With DFT (PBE), we obtain for chalcopyrite InAgSe2 a highest zone-centre vibration of the computed cell of 191.5 cm⁻¹.
With DFT (PBEsol), we obtain for the (11-20) face of SnPbSTe (space group #160) (d_slab = 8.6 Å) a mean distance to the nearest neighbour of 2.744 Å, a distance between the film's outermost nuclei of 6.629 Å and a shortest distance between two atoms of 2.624 Å.
Calculations on the (010) face of MoHfAs4 (space group #8) (d_slab = 5.0 Å) with RPBE (remark: doubtful: it includes the strain energy of another functional's geometry) yield a surface energy of 1.3 J/m².
Experiment gives bulk In2O3 (corundum (α), R-3c) an optical gap of 3.7 eV. With HSE06@PBE, we obtain for the (0001) face of corundum-type In2O3 (space group #167) (d_slab = 12.1 Å) a computed band gap of 2.7 eV.
With DFT (PBEsol), we obtain for the (111) face of fcc Al (d_slab = 7.0 Å) a mean distance to the nearest neighbour of 2.827 Å, a distance between the film's outermost nuclei of 4.604 Å and a shortest distance between two atoms of 2.827 Å.
With DFT (PBE), we obtain for the (010) face of PbMgS2 (space group #59) (d_slab = 17.1 Å) an electron affinity of 3.2 eV.
With DFT (PBEsol), we obtain for TaWSi4 (space group Cmmm) an energy of formation of -0.5 eV per atom.
With rSCAN, we obtain for GeSi2 (space group #119) a computed widest gap near the Fermi level of 0.785 eV and a computed gap between filled and empty levels of 0.785 eV.
With DFT (PBE), we obtain for Ni2HfSi2 (space group #139) a density of states within about 0.4 eV of the Fermi level of 0.523 states/eV per atom.
Calculations on Bi8O8TeSe3 (space group #12) with r2SCAN+D4 yield a volume of 19 Å³ per atom.
With rev-vdW-DF2, we obtain for Si3CGe2 (space group #119) (remark: doubtful) a density of states within about 0.2 eV of the Fermi level of 0.063 states/eV per atom.
With DFT (LDA), we obtain for the (010) surface of SnHfS3 (space group Pnma) (3.7 Å film) a surface energy of 0.5 J/m².
With DFT (PBE), we obtain for the (0001) face of C40 TaSi2 (space group #181) (d_slab = 10.9 Å) a density of states within about 0.2 eV of the Fermi level of 0.715 states/eV per atom.
Calculations on the (110) face of ordered Ge0.5Si0.5O2 (space group #20) (d_slab = 5.1 Å) with PBE+D3(BJ) yield a computed band gap of 4.2 eV.
With PBE+D3(BJ), we obtain for ordered RuCl1.5Br1.5 (space group #6) a lattice constant a of 6.296 Å, a lattice constant b of 5.731 Å and a lattice constant c of 10.86 Å.
With DFT (PBEsol), we obtain for WTiTe8 (space group #89) a bulk modulus of 41 GPa.
With DFT (LDA), we obtain for AlGa2In2P4As (space group #8) a computed band gap of 0.9 eV.
With DFT (LDA), we obtain for the (010) face of BiScLi2S4 (space group #12) (d_slab = 7.6 Å) a computed band gap of 2.3 eV.
With DFT (PBE), we obtain for the (11-20) face of CoPtOSe (space group #160) (d_slab = 4.6 Å) a work function of 4.7 eV.
Calculations on the (11-20) surface of alpha-NaFeO2 (space group R-3m) (9.2 Å film) with DFT (r2SCAN) (remark: not the ground state; doubtful: it includes the strain energy of another functional's geometry) yield a surface energy of 1.3 J/m².
Calculations on Sr8GaHg7 (space group Cmmm) (middle pair) with DFT (PBE) yield a density of states within about 0.4 eV of the Fermi level of 0.680 states/eV per atom and an interaction energy of the pair (negative for attraction) of -0.014 eV.
With PBE+D3(BJ), we obtain for an ultrathin sheet of Sb2SSeTe (space group #160) (thickness 1 layer) a hole mass (harmonic mean over directions) of 0.542 m_e.
With PW91, we obtain for the (111) face of Cu3Au-type Cu3Pd (d_slab = 4.3 Å) (remark: doubtful: it includes the strain energy of another functional's geometry) a surface energy of 1.6 J/m².
Calculations on Si incorporated on the As sublattice (SiAs) in Zn2SrAs2 (space group #164) (1 in every 12 substituted) with DFT (LDA) (remark: doubtful: it includes the strain energy of another functional's geometry) yield a substitution energy of 1.5 eV.